Simulation summary

rev-vdW-DF2 predicts that a 2D sheet of rhombohedral platinum disulphide (PtS₂) (R3̄m) (1L) has a cleavage energy of 0.35 J/m2.

rVV10 predicts that a 2D sheet of 4H-silver monoiodide (P6₃mc) (3-layer) has a cleavage energy of 0.31 J/m2.

r²SCAN+rVV10 predicts that a 2D sheet of monoclinic CoSbS₃ (C2/m) (2-layer) has a cleavage energy of 0.36 J/m2.

r²SCAN+D3(BJ) predicts that a 2D sheet of rhombohedral Ti₂SbTe₂ (R3̄m) (1L) has a cleavage energy of 0.47 J/m2.